unsupported (101) nanosheet comprising 8 cationic layers of orthorhombic Pca21-Hf0.5Zr0.5O2, spontaneous polarization along c, Hf/Zr/Hf/Zr plane sequence, 2 OH⁻/37 Å² added to the + face, 2 H⁺/37 Å² to the − face by r²SCAN+rVV10 (remark: not checked against measurements; it may have no barrier to the lower form; only metastable) -> (d_7,8 − d_bulk)/d_bulk for cation planes numbered from the +P face -5.3 %